Simulation summary

r2SCAN gives WMn$_2$Si (Fm$\bar{3}$m) an atomic volume of 11.9 Å³/atom.
PET-OMAD-S+D3(BJ) (machine-learned potential) predicts that Al$_3$P$_2$Sb (P3m1) has an atomic volume of 22.4 Å³/atom.